Simulation summary

Calculations on SrCuAgSn2 in I-4m2 with r2SCAN yield a volume-specific absorption cross-section σ<sub>abs</sub>/V of a small sphere in H₂O (400–700 nm) of 16 μm²/μm³ and a volume-specific absorption cross-section σ<sub>abs</sub>/V of a small sphere in H₂O (700–1350 nm) of 11 μm²/μm³.

Calculations on In1 Nb1 Pd2 in P4/mmm with r2SCAN yield a volume-specific absorption cross-section σ<sub>abs</sub>/V of a small sphere in H₂O (400–700 nm) of 16 μm²/μm³ and a volume-specific absorption cross-section σ<sub>abs</sub>/V of a small sphere in H₂O (700–1350 nm) of 5.9 μm²/μm³.

Calculations on Ga1 La2 Si3 in Pmm2 with r2SCAN yield a volume-specific absorption cross-section σ<sub>abs</sub>/V of a small sphere in H₂O (400–700 nm) of 20 μm²/μm³ and a volume-specific absorption cross-section σ<sub>abs</sub>/V of a small sphere in H₂O (700–1350 nm) of 4.6 μm²/μm³.

With r2SCAN, we obtain for In2 Rh4 Y1 Zn1 in P4/mmm a volume-specific absorption cross-section σ<sub>abs</sub>/V of a small sphere in H₂O (400–700 nm) of 14 μm²/μm³ and a volume-specific absorption cross-section σ<sub>abs</sub>/V of a small sphere in H₂O (700–1350 nm) of 4.6 μm²/μm³.

Calculations on C1 Ga1 Nb1 V1 in P-3m1 with r2SCAN yield a volume-specific absorption cross-section σ<sub>abs</sub>/V of a small sphere in H₂O (400–700 nm) of 11 μm²/μm³ and a volume-specific absorption cross-section σ<sub>abs</sub>/V of a small sphere in H₂O (700–1350 nm) of 5.3 μm²/μm³.

Calculations on Ga6 Sr1 Y2 in P6/mmm with r2SCAN yield a volume-specific absorption cross-section σ<sub>abs</sub>/V of a small sphere in H₂O (400–700 nm) of 15 μm²/μm³ and a volume-specific absorption cross-section σ<sub>abs</sub>/V of a small sphere in H₂O (700–1350 nm) of 6.4 μm²/μm³.

With r2SCAN, we obtain for Au6 Ga1 Hf2 in C2/m a volume-specific absorption cross-section σ<sub>abs</sub>/V of a small sphere in H₂O (400–700 nm) of 14 μm²/μm³ and a volume-specific absorption cross-section σ<sub>abs</sub>/V of a small sphere in H₂O (700–1350 nm) of 4.7 μm²/μm³.

With r2SCAN, we obtain for Ca3 Rh4 Sn4 in I-43m a volume-specific absorption cross-section σ<sub>abs</sub>/V of a small sphere in H₂O (400–700 nm) of 20 μm²/μm³ and a volume-specific absorption cross-section σ<sub>abs</sub>/V of a small sphere in H₂O (700–1350 nm) of 8.0 μm²/μm³.

With r²SCAN+rVV10, we obtain for O1 Sb1 Se2 Y1 in P4/nmm a volume-specific absorption cross-section σ<sub>abs</sub>/V of a small sphere in H₂O (400–700 nm) of 23 μm²/μm³ and a volume-specific absorption cross-section σ<sub>abs</sub>/V of a small sphere in H₂O (700–1350 nm) of 2.1 μm²/μm³.

With r2SCAN, we obtain for Bi2 Nb1 Zr8 in C2/m a volume-specific absorption cross-section σ<sub>abs</sub>/V of a small sphere in H₂O (400–700 nm) of 13 μm²/μm³ and a volume-specific absorption cross-section σ<sub>abs</sub>/V of a small sphere in H₂O (700–1350 nm) of 4.2 μm²/μm³.

With r2SCAN, we obtain for Ca2 Pd3 Pt6 Sr1 in R-3m a volume-specific absorption cross-section σ<sub>abs</sub>/V of a small sphere in H₂O (400–700 nm) of 19 μm²/μm³ and a volume-specific absorption cross-section σ<sub>abs</sub>/V of a small sphere in H₂O (700–1350 nm) of 4.3 μm²/μm³.

With r2SCAN, we obtain for Ca1 Ge4 Ir2 Y1 in Immm a volume-specific absorption cross-section σ<sub>abs</sub>/V of a small sphere in H₂O (400–700 nm) of 15 μm²/μm³ and a volume-specific absorption cross-section σ<sub>abs</sub>/V of a small sphere in H₂O (700–1350 nm) of 7.0 μm²/μm³.